formula, symmetry, system, method, remark, specific surface energy [J/m2], experimental value
W2Mo, Fmmm, "(010) surface, 6.7 Å film", PBE, doubtful: it includes the strain energy of another functional's geometry, 3.25, -
2H-copper aluminum dioxide, "P63/mmc, no. 194", "(11-20) surface, film 5.8 angstroms in thickness", optB88-vdW, doubtful: it includes the strain energy of another functional's geometry, 1.67, -
tetragonal Al1 As1 Ga2 P2, "I-4m2, no. 119", "(100) surface, film 5.9 angstroms in thickness", CHGNet 0.3.0 (machine-learned potential), -, 0.44, -
orthorhombic Bi2 Ga3 P1, "Imm2, no. 44", "(100) surface, film 4.2 angstroms in thickness", r2SCAN+SOC, doubtful: it includes the strain energy of another functional's geometry, 0.36, -
B20 manganese silicide, "P213, no. 198", "(001) surface, film 4.5 angstroms in thickness", PBEsol, -, 2.43, -
anatase TiO2, I41/amd, "(100) surface, 5.7 Å film", PBEsol, -, 0.79, "TiO2 (anatase, I41/amd): mean surface energy = 0.7 J/m²"
rock-salt rubidium bromide, "Fm-3m, no. 225", "(001) surface, film 17.0 angstroms in thickness", PBE, -, 0.09, -
tetragonal C2 Ta1 V1, "P4/mmm, no. 123", "(110) surface, film 4.4 angstroms in thickness", r²SCAN, -, 1.69, -